rev-vdW-DF2 predicts that a neutral Sr vacancy (V(Sr)) in Sn2In3RhSr3 [#157] (27-atom cell, from the pure elements) (remark: doubtful: it includes the strain energy of another functional's geometry) has a defect formation energy of 2.82 eV.
LDA gives a neutral Hf vacancy (V(Hf)) in SnZr2HfSe8 [#164] (48-atom cell, from the pure elements) (remark: doubtful: it includes the strain energy of another functional's geometry) a defect formation energy of 6.41 eV.
r2SCAN predicts that the neutral Yb self-interstitial (Yb(i)) in CoYbCsS3 [#63] (36-atom cell, from the pure elements) (remark: doubtful: it includes the strain energy of another functional's geometry) has a defect formation energy of -4.35 eV.
LAK gives a neutral Ni-on-Zn antisite defect (Ni(Zn)) in Al2ZnNi2 [#127] (30-atom cell, from the pure elements) (remark: doubtful: it includes the strain energy of another functional's geometry) a defect formation energy of -0.05 eV.
PBEsol predicts that a neutral Nb vacancy (V(Nb)) in Sn2Ni2NbY [#160] (24-atom cell, from the pure elements) has a defect formation energy of 3.29 eV.
vdW-DF-cx predicts that a neutral Pt-on-Sn antisite in Pt4GaSn [P4/mmm] (24-atom cell, from the pure elements) (remark: doubtful: it includes the strain energy of another functional's geometry) has a defect formation energy of 2.58 eV.
r2SCAN gives a neutral Ga-on-P antisite (next to 1 Ga and 3 In) in InGaP2 [P3m1] (36-atom cell, from the pure elements) (remark: doubtful) a defect formation energy of 2.39 eV.
r2SCAN predicts that neutral interstitial Cu (Cu(i)) in CrIrTlO6 [#149] (27-atom cell, from the pure elements) (remark: doubtful) has a defect formation energy of -0.26 eV.
PET-OMat-S (machine-learned potential) predicts that a neutral Au vacancy (V(Au)) in Cu2AuSiS4 [#121] (32-atom cell, from the pure elements) has a defect formation energy of 0.19 eV.
r2SCAN predicts that a neutral La vacancy (V(La)) (next to 3 Pd and 4 Pt) in Pd3PtLa4 [#25] (32-atom cell, from the pure elements) (remark: doubtful) has a defect formation energy of 2.91 eV.
r2SCAN+rVV10 gives a neutral Li interstitial in Zr3Ni4Sb2As2 [Fmm2] (33-atom cell, from the pure elements) a defect formation energy of -1.16 eV.
HSE06 predicts that a neutral Mg vacancy (V(Mg)) (site 5 of 5) in BiInMg14 [#123] (32-atom cell, from the pure elements) (remark: doubtful: it includes the strain energy of another functional's geometry) has a defect formation energy of 0.58 eV.
PBEsol predicts that a neutral W vacancy (V(W)) (next to 8 Ta) in W3Ta4 [#139] (35-atom cell, W-rich) has a defect formation energy of 3.04 eV.
r2SCAN gives a neutral Zr vacancy (V(Zr)) in Zr2S [#194] (24-atom cell, S-rich) a defect formation energy of 1.31 eV.
MACE-MPA-0+D3(BJ) (machine-learned potential) gives a neutral S vacancy (V(S)) in Pt2SnSSe5 [#156] (36-atom cell, from the pure elements) a defect formation energy of 1.77 eV.
r2SCAN predicts that a neutral Fe vacancy (V(Fe)) in FeLa2LiO6 [#148] (40-atom cell, from the pure elements) (remark: not the ground state) has a defect formation energy of 10.64 eV.
r2SCAN+SOC predicts that a neutral C vacancy in Nb3CN2 [P-6m2] (48-atom cell, from the pure elements) (remark: doubtful: it includes the strain energy of another functional's geometry) has a defect formation energy of 1.91 eV.
MS0 gives a neutral Te-on-S antisite defect (Te(S)) (site 2 of 2) in Hf3S2SeTe3 [#8] (27-atom cell, from the pure elements) (remark: doubtful: it includes the strain energy of another functional's geometry) a defect formation energy of 1.30 eV.
SevenNet-l3i5 (machine-learned potential) gives a neutral O vacancy (V(O)) (site 3 of 4) in Al2Si2O7 [#14] (44-atom cell, from the pure elements) a defect formation energy of 5.38 eV.
r2SCAN predicts that the neutral Y self-interstitial (Y(i)) in ordered Y3Sc0.5Ga0.5N4 [#166] (48-atom cell, from the pure elements) has a defect formation energy of 6.49 eV.
BEEF-vdW predicts that a neutral O vacancy (V(O)) (next to 1 Al and 1 Ti) in AlTi2Sr3O9 [#164] (45-atom cell, from the pure elements) (remark: doubtful: it includes the strain energy of another functional's geometry) has a defect formation energy of 0.18 eV.
HSE06 gives a neutral Ge vacancy (V(Ge)) in Ga3La3Ge [#44] (35-atom cell, from the pure elements) (remark: doubtful: it includes the strain energy of another functional's geometry) a defect formation energy of 2.63 eV.
optB88-vdW gives a neutral Sc vacancy (V(Sc)) in AgScSe2 [#113] (32-atom cell, from the pure elements) a defect formation energy of 5.83 eV.
SevenNet-0 (machine-learned potential) gives a neutral H interstitial in U2IrC2 [I4/mmm] (25-atom cell, from the pure elements) a defect formation energy of -0.33 eV.